Simulation summary

At the HSE06@PBE level, a (11-20)-oriented surface of GeSi5 [P3m1, No. 156] (H-capped slab of thickness 3.9 Å) shows an E_vac − E_VBM of 5.49 eV.
According to revTPSS, Re2S3Se [Pm] has a density of states within about 0.4 eV of the Fermi energy of 0.292 states/eV per atom.
At the GGA-PBEsol level, ordered Sn0.3Ge0.4Si0.3 [Cm, No. 8] (remark: doubtful: it includes the strain energy of another functional's geometry) shows an enthalpy of formation of 0.09 eV per atom.
At the LAK level, a (110)-oriented surface of zinc-blende AsGa (12.1 Å thick) shows a calculated band gap of 1.40 eV. Experiment gives bulk AsGa (zincblende, F-43m) a band gap of 1.43 eV.
At the GGA-PBEsol level, In3NPSb [P3m1] shows an elastic stiffness c33 of 122.0 GPa, an elastic stiffness c44 of 18.21 GPa, a Poisson's ratio (Hill) of 0.342, a longitudinal wave velocity of the polycrystalline aggregate of 3.983 km s⁻¹, a polycrystalline transverse sound velocity of 1.951 km s⁻¹ and a ΘD (elastic) of 224.7 K.
According to PET-MAD-S 1.6 (machine-learned potential), a (100)-oriented surface of Al3Li [I4/mmm, No. 139] (12.1 Å thick) has a γ_surf of 1.00 J m-2.
According to GGA-PBEsol, MoNiP [P-62m, No. 189] has a density of states within about 0.4 eV of the Fermi energy of 0.654 states/eV per atom.
According to vdW-DF, C3HfNbTa [I4mm, No. 107] has a density of states within about 0.4 eV of the Fermi energy of 0.320 states/eV per atom.
At the r2SCAN+rVV10 level, a (110)-oriented surface of zinc-blende BP (11.3 Å thick) shows an EA of 5.30 eV.
According to HSE03, a (110)-oriented film of ordered Zn0.5Cd0.5O (roughly 9 Å in thickness, a {100} face of the cubic parent, outermost cadmium substituted with strontium) has an E_vac − E_VBM of 2.87 eV.
At the GGA-PBE level, a neutral O vacancy (next to 1 Ge and 2 Ti) in TiGeO4 [Cmmm] (24-atom cell) shows a mean outward NN displacement Δr around the defect of -0.145 Å and a displacement d_max of the most displaced host atom of 0.702 Å.
According to LDA, a freestanding sheet of Br4PbSn [C2/m, No. 12] (number of layers: 1) has an E_vac − E_VBM of 6.75 eV.